{"compound": "CaLa2TiO6", "space_group": "R-3", "method": "r²SCAN", "stiffness coefficient c11 [GPa]": 241, "stiffness coefficient c12 [GPa]": 99.9, "stiffness coefficient c13 [GPa]": 69.7, "stiffness coefficient c33 [GPa]": 218, "stiffness coefficient c44 [GPa]": 37.6, "stiffness coefficient c14 [GPa]": -15.6}